According to r²SCAN, a dilute solid solution of iron in Nb2B3 [No. 63] has an enthalpy of solution of Fe of 0.57 eV, a solution enthalpy ΔH_sol of Fe at the solid solubility limit of 0.71 eV and a Fe-induced volume change per dopant atom of -4.2 Å³.
At the GGA-PBEsol level, a dilute solid solution of iron in Zr3AlC [No. 63] shows an enthalpy of solution of Fe of 0.43 eV, a solution enthalpy ΔH_sol of Fe at the solid solubility limit of 0.84 eV and a Fe-induced volume change per dopant atom of -7.6 Å³.